Calculated properties

compound & symmetry & system & theory & remark & result \\
\hline
bulk solid phase of HfF$_{4}$ & C2/c & etch reaction HfF4(s) + 3 CH3COOH(g) → HfF(CH3COO)3(g) + 3 HF(g) & rev-vdW-DF2//r²SCAN+rVV10 & only r2SCAN+rVV10 has a lab check's verdict & overall energy of reaction per atom etched 2.30 eV \\
amorphous oxide of In and Ga in the atomic ratio 3:1 & - & In atom (bonded to 6 O; 3.95 Å from the defect) at an O vacancy holding one H (charge -1; as H on metal; the missing O was bonded to 1 In and 2 Ga; nearest metals Ga at 1.8 Å, In at 2.0 Å, Ga at 2.7 Å, Ga at 3.0 Å and Ga at 3.5 Å) & r2SCAN meta-GGA & not checked against measurements; a learned potential made the glass; it may ionize in a larger cell; metals trap two of the electrons, and in HSE06 such forms are almost never as stable as charge +1; without the cell's charged background, about 0.2 eV higher per unit of positive charge; with the core hole its sign may differ & initial-state In 1s core-level binding energy shift relative to the In average in the defect-free film 0.12 eV; In 1s binding energy shift without final-state effects, relative to the same atom in the absence of the defect 0.03 eV \\
aqueous [Al(CH3O3S)(H2O)5]²⁺ & - & octahedral, singlet, ligand bound by 1 sulfuryl O; ligand, in any protonation state: methanesulfonate & B3LYP-D4/C-PCM with no outer waters & - & bond length from Al to the ligand's sulfuryl O 1.858 Å; shortest Al–O(water) distance 1.897 Å; longest Al–water bond distance 1.924 Å \\
the reaction Me-amd* + H2O* → HMe-amd* + OH* on Ru(0001) & - & HMe-amd: N,N'-dimethylacetamidine, Me-amd: N,N'-dimethylacetamidinate & optB88-vdW//rev-vdW-DF2 & the same calculation in rev-vdW-DF2 missed its lab check & transition-state energy relative to the separately adsorbed reactants 0.22 eV \\
Ge-O bond breaking by OH⁻(aq) in GeO$_{2}$ modeled as a Ge(OH)$_{3}$-OGeH$_{3}$ cluster & - & 3 further explicit waters, etchant at 1 mol/L, associative path & PBE0-D3(BJ)/SMD//B3LYP-D4 & this method missed its lab check; the change with temperature is unreliable & base-10 logarithm of the per-bond Eyring rate in s⁻¹ at 80 °C and an etchant concentration of 1 mol L⁻¹ 6.5 \\
a-Al$_{2}$O$_{3}$ slab with 7.2 surface OH per nm² & - & reaction [C4H12NSi]* + Mo(cht)(CO)3 → [C4H12NSi]Mo(cht)(CO)2* + CO (Mo(cht)(CO)3 = tricarbonyl(cycloheptatriene)molybdenum) at a full inhibitor layer of bis(dimethylamino)dimethylsilane (bound by SiMe2(NMe2)2 + H* → SiC4H12N* + C2H7N; 1.8 per nm²), 1.11 nm² cell & ωB97M-V//r²SCAN+rVV10 & not checked against measurements; one patch of a glass that a learned potential made; the slab has a lower form & reaction energy with the products still adsorbed, referenced to the separated reactants 0.44 eV; ΔE$_{r}$ for non-interacting reactants going to non-interacting products 0.64 eV \\
B-substituted GaN in the layered hexagonal phase, kept flat, with B at 4.17% cation-site occupancy & - & clamped to the wurtzite phase's (0001) plane at +2% biaxial strain, one quasi-random Ga46B2N48 cell & r2SCAN meta-GGA & not checked against measurements & total energy relative to the wurtzite-structure film 452.8 meV per formula unit \\
O vacancy near the amorphous HfO$_{2}$/amorphous In$_{3}$GaZn$_{2}$O$_{8}$ interface & - & 6.4 Å into the amorphous In3GaZn2O8 from interface 1, at a site bonded to 1 Ga + 2 In + 1 Zn & HSE06 hybrid DFT & one site in one model & net spin moment of the cell at charge +2 0.00 μB; shortest distance between neighbouring atoms across the vacancy, In-Zn, charge state +2 3.38 Å \\
(110) surface of ZnF$_{2}$ & - & reaction ZnI* + F* + SiI4(g) → ZnI2* + SiFI3(g) at a top Zn atom (originally bonded to 5 F), 1.65 nm² cell & r²SCAN+rVV10 & not checked against measurements; a state may be metastable & reaction energy of the ligand's uptake -0.76 eV \\
O vacancy in the near-interface region of amorphous Al$_{2}$O$_{3}$ on (001)-oriented bixbyite In$_{2}$O$_{3}$ & - & 0.0 Å into the bixbyite In2O3 from interface 1, total charge +1, reaction: H in the O vacancy → the vacancy + H on a nearby anion & HISS & one path at one site in one model; not checked against measurements & activation energy of the forward reaction 2.17 eV \\
alpha-quartz SiO$_{2}$ & P3$_{2}$21, no. 154 & oxygen-site fluorine adjacent to a fluorine interstitial, charge -1, spin 1/2, about C1 symmetry, nucleus: F with 1 Si at 1.67 Å, part of the defect, 2.8 Å from the atom with the most spin & HSE06 hybrid DFT & this charge is never the stable one & site spin magnetisation (Voronoi-cell integration) 0.059 electrons; integrated s spin density inside the atomic PAW sphere 0.002 electrons; p-orbital spin population in the atom's PAW sphere 0.027 electrons \\
hexagonal La2O3 & P-3m1 & C on La's site, charge +3, spin 1, about C1 symmetry, nucleus: La with 7 O at 2.29 to 2.71 Å, 6.38 Å from the atom with the most spin & HSE06 hybrid DFT & a lower, rearranged state exists; not fully relaxed; the isotropic part lacks core polarization & eigenvalue of the ¹³⁹La hyperfine interaction tensor with the smallest absolute value -11.7 MHz; middle eigenvalue of the ¹³⁹La hyperfine interaction tensor (ordered by absolute value) -11.8 MHz; eigenvalue of the ¹³⁹La hyperfine interaction tensor with the largest absolute value 40.5 MHz \\
gaseous GaMeF2⁺ & - & doublet, cation of: difluoro(methyl)gallium & ωB97X-D3(BJ) & - & distance between Ga and C 2.243 Å; centre-to-ligand Ga–F distance 1.694 Å; angle C-Ga-F 105 °; θ(F–Ga–F) 151 ° \\
a-HfO$_{2}$-coated a-Al$_{2}$O$_{3}$ & - & O vacancy (charge -2; 0.5 Å into the amorphous Al2O3 from the interface; nearest its centre are Al at 1.5 Å, Hf at 2.1 Å and Al at 2.3 Å) in a stack & PBEsol on HSE06 geometries & atoms' shifts narrowly missed their lab check; one small model of the interface & initial-state shift in the 1s binding energy of one oxygen atom caused by the defect centered 3.4 Å away -0.39 eV; defect-induced O 1s core-level binding energy shift (initial-state approximation, single atom at 3.5 Å from the defect centre, lower-valued of 2 groups there) -0.26 eV; defect-induced O 1s core-level binding energy shift (initial-state approximation, single atom at 3.5 Å from the defect centre, higher-valued of 2 groups there) -0.20 eV; initial-state shift in the 4f binding energy of one hafnium atom caused by the defect centered 3.6 Å away -0.27 eV; initial-state shift in the 1s binding energy of one oxygen atom caused by the defect centered 3.6 Å away -0.43 eV \\
gaseous TiCl4(OH2) & - & name: aquatetrachlorotitanium & ωB97M-V//ωB97X-D3(BJ) & not checked against measurements & vertical IE 11.12 eV; adiabatic ionization energy 10.06 eV; vertical electron affinity EA_v 2.45 eV; electron affinity (adiabatic) 3.10 eV \\
Mo(100) + 1.3 F/nm² (adsorbed on the bare surface) & - & 0.79 nm² cell & r²SCAN+rVV10 & a rebuilt layer, which a real surface needn't reach; r2SCAN+rVV10's magnetism here may be an artefact & no. of broken back bonds (whole cell) 2 \\
TaNBr$_{3}$* → TaBr$_{3}$* + N* on ε-TaN(10-11) (N-terminated) & - & - & RPBE//rev-vdW-DF2 & the saddle has no imaginary mode on a rigid slab; the barrier may be too low, as DFT didn't follow the whole path & activation energy from the adsorbed reactant 1.75 eV \\
β-Si3N4 & P63/m & interstitial Ir, net spin 1 μB at charge -2 and 0 μB at charge -3, in a metastable form at charge -2 & HISS & one charge is never the lowest (negative U); such values missed their lab check & lattice relaxation energy in charge state -2, starting from the relaxed structure of charge state -3 1.14 eV; S (q = -2, from the q = -3 geometry) 37; effective vibrational energy ħΩ of the charge -2 state along the -2/-3 configuration coordinate 27 meV; lattice relaxation energy in charge state -3, starting from the relaxed structure of charge state -2 1.38 eV; S (q = -3, from the q = -2 geometry) 41; effective vibrational energy ħΩ of the charge -3 state along the -2/-3 configuration coordinate 30 meV \\
InGaZnO$_{4}$ (amorphous, quench rate = 270 K/ps) & - & Zn atom (bonded to 3 O and 1 H; to 4 O without the defect; 1.97 Å from the defect) at an O vacancy holding one H (charge -1; as H on metal; the missing O was bonded to 1 In, 1 Ga and 2 Zn; nearest metals Ga at 1.9 Å, In at 2.2 Å, Zn at 2.2 Å, Zn at 2.7 Å and Zn at 3.6 Å) & LAK on r²SCAN geometries & such values missed their lab check; a learned potential made the glass; it may ionize in a larger cell; metals trap two of the electrons, and in HSE06 such forms are almost never as stable as charge +1 & C_Q(⁶⁷Zn) -34.7 MHz \\
wurtzite-type Al$_{0.67}$Sc$_{0.33}$N substituted with magnesium on 6.25% of the cation sites and compensating nitrogen vacancies on 2.08% of the nitrogen sites & - & stress-free, one quasi-random Al29Sc16Mg3N47 cell, uniform polarization reversal through the layered hexagonal structure & r²SCAN+rVV10 & - & volume per cation site at the transition state 22.43 Å³; c/a (TS) 1.301; calculated energy gap (at the transition state) 0.69 eV \\
TiSi$_{2}$ & Fddd, no. 70 & 0.2 at.% excess Ti, with a the shortest axis and c the longest & RPBE + dilute-defect thermodynamics & the same calculation in r2SCAN missed its lab check on diffusion in compounds & apparent activation energy for diffusion parallel to c by the Si vacancy mechanism at 300 °C, formation and migration energies combined 2.23 eV; apparent activation energy for diffusion parallel to c by the Ti vacancy mechanism at 300 °C, formation and migration energies combined 7.41 eV; effective diffusion activation energy, interstitial Si, c direction, 300 °C, including formation and migration contributions 3.40 eV; effective diffusion activation energy, interstitial Ti, c direction, 300 °C, including formation and migration contributions 3.12 eV \\
bare TiN(100) surface & - & reaction BuCHCH2 → C6H11* + H* (by C-H scission, on the surface's metal atoms; BuCHCH2 = 1-hexene), 1.16 nm² cell, gas at 10 Pa & transition-state theory on rev-vdW-DF2//r²SCAN+rVV10 & this method missed its lab check on sticking probabilities; assumes that the H is carried off; crowded by its periodic images & base-10 logarithm of the per-site net rate in s⁻¹ at 150 °C, assuming no competing reactions -7.4; base-10 logarithm of the per-site net rate in s⁻¹ at 250 °C, assuming no competing reactions -6.1; base-10 logarithm of the per-site net rate in s⁻¹ at 350 °C, assuming no competing reactions -5.2; base-10 logarithm of the per-site net rate in s⁻¹ at 450 °C, assuming no competing reactions -4.6 \\
polar orthorhombic ZrO$_{2}$ & - & oxygen-site selenium, on the 4a site with 3 Zr + 1 O neighbours at a mean 2.23 Å, in the growth that favours it most, with chemical potentials relative to the elements of -1.51 eV for Se and -4.73 eV for O & r²SCAN with HSE06 band edges & an unsure finite-size correction; not checked against measurements & charge-state +4 formation energy (E$_{F}$ at the VB maximum) -3.56 eV \\
isolated neutral Mn–Ni atom pair & - & lowest electronic state found & scalar-relativistic r²SCAN & - & highest occupied molecular orbital (HOMO) energy at r = 0.6 Å -4.58 eV; highest occupied molecular orbital (HOMO) energy at r = 0.7 Å -4.20 eV; highest occupied molecular orbital (HOMO) energy at r = 0.8 Å -4.40 eV; highest occupied molecular orbital (HOMO) energy at r = 0.9 Å -3.57 eV; highest occupied molecular orbital (HOMO) energy at r = 1 Å -3.44 eV; highest occupied molecular orbital (HOMO) energy at r = 1.1 Å -3.71 eV \\
CH$_{3}$CH$_{2}$CH$_{2}$CH$_{2}$* on Al-terminated RuAl(100) & - & - & rev-vdW-DF2 & - & sum of net atomic Bader charges over the adsorbate -0.83 e; adsorption-induced work function change at a coverage of one adsorbate per 1.07 nm² 0.14 eV; ω$_{max}$ of the adsorbate (harmonic) 3002 cm-1 \\
reaction Al(CH3CH(CH2)CH3)(dmap)* → Al(CH3CH(CH2)CH3)* + dmap* on Al-terminated θ-CuAl2(001) & - & dmap: 1-dimethylamino-2-propoxide & harmonic transition-state theory on r²SCAN+rVV10//rev-vdW-DF2 & the same calculation in rev-vdW-DF2 missed its lab check on barriers; DFT didn't follow the whole path & log10 k$_{f}$(200 °C) in s⁻¹ 0.2; log10 k$_{f}$(300 °C) in s⁻¹ 2.5; log10 k$_{f}$(400 °C) in s⁻¹ 4.1; log10(k$_{rev}$/s⁻¹) at 300 °C, per site at unit coverages 2.0 \\
amorphous oxide with a metal composition of In:Ga:Zn = 1:2:1 & - & Ga atom (bonded to 5 O; 3.82 Å from the defect) at an O vacancy holding two H (charge 0; as two H on metals; the missing O was bonded to 1 In, 2 Ga and 1 Zn; nearest metals Ga at 1.8 Å, Ga at 2.1 Å, In at 2.1 Å, Zn at 2.6 Å and Zn at 3.6 Å) & r2SCAN meta-GGA & not checked against measurements; a learned potential made the glass; with the core hole its sign may differ & initial-state Ga 1s core-level binding energy shift relative to the Ga average in the defect-free film -0.34 eV; Ga 1s binding energy shift without final-state effects, relative to the same atom in the absence of the defect -0.13 eV \\
adsorbed N$_{2}$ on a bare monoclinic HfO$_{2}$ (-111) surface & - & coverage 0.76 per nm², intact & rev-vdW-DF2//r²SCAN+rVV10 & - & adsorption energy, defined as E(adsorbate/surface) − E(surface) − E(free adsorbate) -0.32 eV \\
H-transfer step from adsorbed CH$_{2}$ to the Pt(111) surface, CH$_{2}$* → CH* + H* & - & - & RPBE//rev-vdW-DF2 & - & activation energy from the adsorbed reactant 0.27 eV \\
cleavage of the MnH–CO bond in gas-phase MnH(CO) & - & - & r²SCAN-D4//ωB97X-D3(BJ) & not checked against measurements; a ground state's spin is unsure & BDE(0 K) 1.13 eV \\
4-layer stack of InSe in AbbA CaaC AbbA BccB stacking & - & sites lettered from the bottom, anions in capitals & r²SCAN+rVV10 & not checked against measurements & VBM relative to the vacuum level above (at 0.11 of the way from Γ to K) -5.719 eV; fraction of the VBM state localized on layer 1 from the bottom 15 %; fraction of the VBM state localized on layer 2 from the bottom 36 %; fraction of the VBM state localized on layer 3 from the bottom 35 %; fraction of the VBM state localized on layer 4 from the bottom 15 %; energy of the conduction band bottom at the zone centre with the top-side vacuum level set to zero -4.543 eV \\
Si(100)-(2×1):H,OH (one of each per dimer, OH at the same end of every dimer in a row) & - & band of the Hf-Cl stretch of Cl bonded to Hf (2 modes per cell) at the reacting site after the step O-H* + HfCl4 → O-HfCl3* + HCl, 1.2 nm² cell & r²SCAN+rVV10 & the product may have lower forms & position of the band's lowest-lying mode in the harmonic approximation 353 cm-1; highest harmonic normal-mode frequency within the band 372 cm-1; harmonic vibrational frequency for an electric field normal to the surface 372 cm-1; harmonic vibrational frequency (E ∥ surface) 363 cm-1 \\